First-principles data

Within DFT-LDA, cubic AuCo4Zr in F-43m, cubic is found to have a density of states within about 0.4 eV of the Fermi level of 1.370 states/eV per atom, a spin polarisation near the Fermi level of -62.58 % and a largest spin moment on one atom of 1.242 μB. orthorhombic HfMo8TiV2 in Pmm2, orthorhombic was studied in OFR2, where its density of states within about 0.4 eV of the Fermi level equals 0.960 states/eV per atom. Within TPSS, hexagonal Al4Pd2Sc3 in P-6, hexagonal is found to have a density of states within about 0.4 eV of the Fermi level of 0.450 states/eV per atom. Within r2SCAN meta-GGA, orthorhombic Nb13Rh3 in Amm2, orthorhombic is found to have a density of states within about 0.4 eV of the Fermi level of 0.799 states/eV per atom.